Simulation summary

Formula & System & Functional & Remark & Decadic logarithm of the uptake rate ratio r(Cu(111))/r(Si3N4) at 150 °C \\
\hline
bare Cu(111) vs. amorphous Si3N4 (4.3 nm⁻² NH2, 4.3 nm⁻² NH) & initial uptake of tetrakis(tert-butoxo)hafnium after the inhibitor aniline (100 Pa; a layer with a one-molecule gap in each cell wherever it stays), precursor at 10 Pa & transition-state theory on rev-vdW-DF2//r²SCAN+rVV10 (no better than guessing on published processes) & this method missed its lab check on sticking probabilities; first steps on ideal surfaces, not a film's selectivity; one patch of a glass that a learned potential made; the slab has a lower form; this approach missed its lab check on selectivity; uptake on Cu(111) is rough & -2.0 \\